When gaseous MoF3Cl3 (name: trichlorotrifluoromolybdenum) is calculated with ωB97X-D3(BJ), the smallest Cl-Mo-F angle is 88 degrees, the largest Cl-Mo-F angle is 180 degrees, the smallest F-Mo-F angle is 89 degrees and the largest F-Mo-F angle is 178 degrees.